Compound, Case, Functional, Remark, log10 of the upper limit to the high-pressure-limit rate constant (s⁻¹) at 200 °C, log10 of the upper limit to the high-pressure-limit rate constant (s⁻¹) at 300 °C, log10 of the upper limit to the high-pressure-limit rate constant (s⁻¹) at 400 °C
gas-phase reaction [Au(Me-amd)]2 → 2 Au(Me-amd), "Me-amd: N,N'-dimethylacetamidinato", a collision-limit estimate on ωB97M(2)//PBE0-D3(BJ), not checked against measurements, -34.0, -24.4, -17.6
gas-phase reaction AlHCl2 → AlCl2 + H, -, a collision-limit estimate on PBE0-D3(BJ), not checked against measurements, -19.9, -13.5, -9.0